Al4Se3S [P3m1, No. 156], lattice parameters set to Ga4Se3S values | rev-vdW-DF2 | hole effective mass (harmonic mean over directions): 0.407 m_0
high-temperature clinoenstatite (MgSiO3) [C2/c, No. 15] | PBE (remark: doubtful) | hole effective mass (harmonic mean over directions): 2.801 m_0